Relaxed structures from a DFT study of the reaction N-H* + B(OiPr)3 → N-B(OiPr)2* + iPrOH (first ligand exchange) on β-Si3N4(0001) with 6.0 NH2 and 6.0 NH per nm²

They can include metastable forms, forms that only their symmetry keeps from distorting, and reference structures, such as a clean host or a free molecule. Many lattices were held, and may come from another functional. Learned potentials proposed many of the starting structures, and made any amorphous part.

A slab (1 B, 6 C, 58 H, 69 N, 2 O and 45 Si atoms), relaxed in r2SCAN+rVV10 with the first 60 atoms held:
181
Lattice="13.1581 0 0 -6.5791 11.3953 0 0 0 27.5" pbc="T T F"
H 10.907 0.976 6
H 6.859 1.361 6
H 1.971 1.461 6
H 4.328 4.775 6
H 0.28 5.159 6
H 8.55 5.26 6
H -2.251 8.573 6
H 6.859 8.958 6
H 1.971 9.058 6
H 4.546 1.866 6.36
H -0.657 2.727 6.36
H 9.268 3.005 6.359
H -2.033 5.664 6.36
H 5.922 6.525 6.36
H 2.69 6.803 6.359
H 4.546 9.463 6.36
H -0.657 10.323 6.36
H -3.89 10.602 6.359
N 8.772 0 7.197
Si 10.487 0.212 7.197
Si 7.731 1.378 7.197
Si 1.52 2.207 7.197
N -0.203 2.392 7.197
N 4.609 2.426 7.197
N 8.752 2.779 7.197
N 2.193 3.798 7.197
Si 3.908 4.011 7.197
Si 1.152 5.177 7.197
Si 8.099 6.006 7.197
N -1.97 6.225 7.197
N 6.376 6.19 7.197
N 2.173 6.577 7.197
N -4.386 7.597 7.197
Si -2.672 7.809 7.197
Si 7.731 8.975 7.197
Si 1.52 9.804 7.197
N -0.203 9.989 7.197
N 4.609 10.023 7.197
N -4.406 10.375 7.197
N 4.386 0 8.649
N 10.985 1.02 8.649
N 1.97 1.372 8.649
N 6.782 1.406 8.649
Si 5.059 1.591 8.649
Si -1.152 2.42 8.649
Si 9.251 3.586 8.649
N -2.193 3.798 8.649
N 4.406 4.818 8.649
N 0.203 5.205 8.649
N 8.549 5.171 8.649
Si -1.52 5.39 8.649
Si 5.427 6.218 8.649
Si 2.672 7.384 8.649
N 4.386 7.597 8.649
N -2.173 8.617 8.649
N 1.97 8.969 8.649
N 6.782 9.003 8.649
Si 5.059 9.188 8.649
Si -1.152 10.017 8.649
Si -3.908 11.183 8.649
Si 10.491 0.2 10.099
Si 7.739 1.389 10.1
Si 1.506 2.208 10.101
N -0.218 2.393 10.094
N 4.614 2.413 10.094
N 8.761 2.792 10.094
N 2.192 3.799 10.131
Si 3.913 3.998 10.1
Si 1.159 5.189 10.1
Si 8.086 6.007 10.102
N -1.962 6.212 10.095
N 6.36 6.19 10.095
N 2.182 6.59 10.095
N -4.386 7.598 10.131
Si -2.665 7.798 10.102
Si 7.738 8.987 10.101
Si 1.505 9.802 10.106
N -0.219 9.986 10.095
N 4.616 10.008 10.095
N -4.4 10.39 10.094
N 2.192 11.392 10.122
N 10.991 1.002 11.549
N 6.793 1.424 11.547
N 4.384 0.002 11.644
N 1.953 1.377 11.555
Si 5.077 1.588 11.555
Si -1.163 2.406 11.556
Si 9.245 3.602 11.557
N -2.193 3.797 11.649
N 4.41 4.801 11.555
N 0.215 5.222 11.554
N 8.533 5.177 11.555
Si -1.506 5.385 11.556
Si 5.418 6.205 11.556
Si 2.667 7.399 11.556
N -2.169 8.601 11.557
N 1.943 8.967 11.569
N 6.794 9.015 11.556
Si 5.075 9.183 11.555
Si -1.166 10.008 11.555
Si -3.912 11.2 11.555
N 4.386 7.595 11.651
N -0.159 2.409 12.939
N 4.577 2.452 12.941
N 8.741 2.737 12.94
N 6.423 6.219 12.939
N -2.017 6.252 12.937
N 2.19 6.512 12.948
N -0.167 10.025 12.939
N 4.561 10.054 12.935
N -4.406 10.323 12.938
Si 10.47 0.233 13.011
Si 7.718 1.369 13.013
Si 1.536 2.203 13.019
Si 3.902 4.016 13.015
Si 1.143 5.151 13.013
Si 8.119 6.007 13.019
Si -2.681 7.825 13.02
Si 7.724 8.961 13.017
Si 1.527 9.83 13.022
N 8.769 0.009 13.128
N 2.196 3.794 13.179
N -4.386 7.598 13.184
H 4.18 1.818 13.635
H 9.497 2.678 13.625
H -0.506 3.076 13.629
H -2.439 5.618 13.618
H 2.994 6.382 13.57
H 6.086 6.904 13.617
H 4.198 9.423 13.646
H -3.646 10.275 13.618
H -0.505 10.713 13.614
H 1.915 7.96 14.289
N 10.874 1.121 14.431
N 6.749 1.252 14.43
N 2.103 1.376 14.427
N 4.333 4.937 14.416
N 0.132 5.07 14.409
N 8.682 5.18 14.428
N -2.238 8.725 14.427
N 6.72 8.894 14.427
H 5.316 5.145 14.54
N 1.981 8.964 14.456
H 1.79 0.424 14.561
H 11.85 1.304 14.62
H 8.379 4.225 14.566
H -0.532 5.818 14.556
H -1.259 8.947 14.555
H 6.083 9.666 14.574
H 6.122 2 14.682
H 10.382 0.768 15.245
H 7.245 0.852 15.219
H 2.037 1.913 15.282
H 3.914 4.607 15.277
H 0.617 4.831 15.264
H 8.631 5.717 15.283
H -2.668 8.41 15.286
H 7.226 8.673 15.276
H 2.099 6.751 15.748
B 2.091 9.371 15.812
O 2.104 10.716 16.149
C 2.045 7.083 16.793
H -0.112 7.203 16.756
O 2.212 8.497 16.871
H 8.6 1.803 16.975
H 4.139 6.69 17.121
H 6.491 0.319 17.34
H 10.185 1.141 17.414
H 0.507 5.662 17.375
C 0.676 6.742 17.359
C 1.979 11.111 17.529
H 3.068 5.346 17.57
C 3.175 6.435 17.569
C 9.119 1.119 17.654
H 0.139 10.019 17.813
C 0.52 11.035 17.945
H 2.566 10.423 18.147
H 0.596 7.118 18.383
H 3.167 6.783 18.606
H 8.994 1.487 18.676
H 0.403 11.312 18.996
